DFT results

ordered Sn0.5Si0.5O2 in P21 / MACE-MPA-0 (machine-learned potential) (remark: without LO-TO splitting) / highest phonon wavenumber at q = 0 (without LO–TO splitting) 1037 cm-1
ordered Hf0.5Zr0.5GeSi in C2 / MACE-MPA-0 (machine-learned potential) / polycrystalline shear modulus in the Voigt-Reuss-Hill approximation 83.07 GPa / Hill-averaged Young's modulus 205.1 GPa